Computed values

Task: estimate the r2SCAN result for Al impurity diffusion in bulk bcc-Mo (remark: this method missed its lab check).
Answer: diffusion barrier of the Al_MoV_Mo pair 1.48 eV